monoclinic hafnium oxide (P2_1/c), (S_O + N_O) complex, charge 0, spin 1/2, on the O site with 4 Hf at a mean 2.20 Å and the O site with 3 Hf at a mean 2.08 Å, about C1 symmetry, nucleus: Hf with 5 O at 2.06 to 2.25 Å, 1 N at 2.18 Å and 1 S at 2.59 Å, 2.18 Å from the atom with the most spin by DD-PBE0 on HSE06 geometries (remark: this charge is never the stable one) → spin density integrated over the atom's Voronoi cell 0.001 electrons
3C-SiC (F-43m), Zn on Si's site, 3C polytype, charge 0, spin 1, about C3v symmetry, nucleus: Si with 4 C at 1.85 to 1.89 Å, 1.85 Å from the atom with the most spin, mean of 3 alike by DD-PBE0 on HSE06 geometries → spin density integrated over the atom's Voronoi cell 0.000 electrons